Compound	Symmetry	System	Method	Remark	Result
Sr16ZnCo7Nb8O48	Fm-3m	-	r²SCAN+U	-	site magnetic moment (max.) 1.00 μB; magnetic polarization J 0.01 T; E(lowest non-FM order) − E(FM) 1 meV per magnetic atom
GeOSm	R-3m	-	HSE	4f levels left out	theoretical minimum direct band gap 1.68 eV; theoretical band gap including spin-orbit coupling 1.29 eV
Rb4BiIn(IO3)10	C2	no spin	r²SCANh	-	volume 17.1 Å³ per atom
Sr7PdSn8F48	Fm-3m	-	r²SCAN0	the magnetic order is undecided	net magnetization 0.03 μB/atom
(10-10)-oriented Hf2InN surface	P63/mmc	-	r²SCAN	-	γ_surf 1.54 J/m2
Mn3CoSi4	R3	-	r²SCAN	-	site magnetic moment (max.) 2.11 μB; magnetic polarization J 0.79 T; abs((N_↑ − N_↓)/(N_↑ + N_↓)) at EF 57 %; E(lowest non-FM order) − E(FM) 34 meV per magnetic atom
NaMgVO4	Pnma	-	r²SCAN+U	-	bulk modulus B 90 GPa
cristobalite-type NOP	I212121	-	HSE	-	theoretical Eg 6.74 eV
IrVO5	C2/c	-	r²SCAN+U	-	net magnetization 0.00 μB/atom
In3Os	P42/mnm	-	r²SCAN+rVV10	-	density 9.88 g/cm3; cohesive energy 4.18 eV/atom
MgSnZn	F-43m	-	r²SCAN	-	density 5.34 g/cm3; ΔE vs. competing phases 23 meV/atom; cohesive energy 2.27 eV/atom; density of states at the Fermi level 0.19 per eV per atom
CuLaZn3	Cmcm	-	r²SCAN+rVV10	-	density 7.17 g/cm3; ΔE vs. competing phases 43 meV/atom; cohesive energy 2.97 eV/atom; density of states at the Fermi level 0.65 per eV per atom
(21-30)-oriented CaNi5 surface	P6/mmm	no spin	r²SCAN	-	vacuum work function 3.65 eV
ZnSiSbP	I212121	-	DD-r²SCANH with spin-orbit coupling	-	theoretical Eg 0.96 eV
(0 1 1)-oriented Ni3W surface	Pmmn	no spin	r²SCAN+rVV10	-	vacuum work function 5.14 eV
(3 3 1)-oriented NbRu2Sc surface	Fm-3m	-	r²SCAN	-	vacuum work function 3.87 eV
CoFe6Ga	P4/mmm	-	r²SCAN	-	theoretical Eg 0.00 eV
(1 0 2)-oriented Cd2MgS4Zn surface	I-42m	-	r²SCAN+rVV10	-	ionisation energy 6.43 eV
brannerite-type MnO6V2	-	-	r²SCAN+rVV10	-	density 4.28 g/cm3; ΔE vs. competing phases -12 meV/atom; cohesive energy 5.88 eV/atom
Ge5Se6	C2/m	-	r²SCAN+rVV10	-	density 5.67 g/cm3; ΔE vs. competing phases 88 meV/atom; cohesive energy 3.49 eV/atom; density of states at the Fermi level 0.36 per eV per atom
(0001)-oriented N4NaZr3 surface	R-3m	-	r²SCAN	-	r²SCAN adsorption energy E_ads of molecularly adsorbed NH3 -0.79 eV
CaCrO12P3Ti	R3c	-	r²SCAN+U	-	site magnetic moment (max.) 2.39 μB; magnetic polarization J 0.00 T; E(lowest non-FM order) − E(FM) -2 meV per magnetic atom
Cu16ZnGeB14Se32	I-4	no spin	r²SCANh	-	formation energy -0.24 eV/atom
(0 0 1)-oriented Ca3Li4N6Si2 surface	C2/m	-	r²SCAN	-	γ_surf 1.16 J/m2